First-principles data

PET-OMat-S (machine-learned potential) run on YCl (yttrium monochloride), two-dimensional crystal, +1.2% biaxial strain in its plane finished: strain energy per atom = 2.033 meV per atom, avg. in-plane σ2D (tension > 0) = 0.880 N/m
SevenNet-0 (machine-learned potential) run on In6P5As (C222), +1.2% biaxial strain in the (001) plane finished: strain energy per atom = 2.103 meV per atom, average in-plane normal stress (+ tensile, − compressive) = 1.028 GPa
DFT (PBE) run on zincblende cadmium telluride, +0.5% uniaxial strain along [111] finished: strain energy per atom = 0.135 meV per atom, uniaxial stress (tension positive) = 0.232 GPa
PET-OMAD-S (machine-learned potential) run on TiVGe2Si2 (#22), +1.6% uniaxial strain along [100] finished: strain energy per atom = 2.869 meV per atom, uniaxial stress (tension positive) = 3.993 GPa
PET-OMat-S (machine-learned potential) run on alpha-quartz silicon dioxide (#154), +0.8% biaxial strain in the (0001) plane finished: strain energy per atom = 0.481 meV per atom, average in-plane normal stress (+ tensile, − compressive) = 0.716 GPa
PET-MAD-S 1.6 (machine-learned potential) run on ordered HgS0.5Te0.5 (#156), -1% biaxial strain in the (0001) plane finished: strain energy per atom = 1.396 meV per atom, average in-plane normal stress (+ tensile, − compressive) = -0.733 GPa
DFT (PBEsol) run on BaPbHf2O6 (#123), -0.8% biaxial strain in the (001) plane finished: strain energy per atom = 2.473 meV per atom, average in-plane normal stress (+ tensile, − compressive) = -3.315 GPa
GFN1-xTB (tight binding) run on zinc-blende BP (F-43m), +2.4% biaxial strain in the (110) plane, other dimensions held finished: strain energy per atom = 17.26 meV per atom, average in-plane normal stress (+ tensile, − compressive) = 9.131 GPa
PBE+D3(BJ) run on ordered W0.5Mo0.5STe (#156), +4.5% shear strain between [1-100] and [0001] finished: strain energy per atom = 3.279 meV per atom, stress in shear = 1.145 GPa
DFT (PBEsol) run on orthorhombic indium monosulfide (#58), +4.5% shear strain between [100] and [001] finished: strain energy per atom = 2.976 meV per atom, stress in shear = 0.915 GPa
CHGNet 0.3.0+D3(BJ) (machine-learned potential) run on Sc2AlN3 (#71), -1.5% biaxial strain in the (001) plane finished: strain energy per atom = 4.948 meV per atom, average in-plane normal stress (+ tensile, − compressive) = -5.538 GPa
PET-OMat-S (machine-learned potential) run on Fe7O8 (#166), -1.5% uniaxial strain along [0001] (remark: doubtful) finished: strain energy per atom = 0.904 meV per atom, uniaxial stress (tension positive) = -1.881 GPa